Computed values

Within r2SCAN+D4, SiTe in #36 is found to have a formation energy of 0.0 eV/atom.
Co3Al2B2 in Cmmm was studied in r2SCAN, where its formation energy equals -0.3 eV/atom.
Y7Cu16NiO32 in #1 was studied in r2SCAN+U, where its formation energy equals -1.8 eV/atom.
Within r2SCAN, TaVO4 in #109 is found to have a formation energy of -2.9 eV/atom.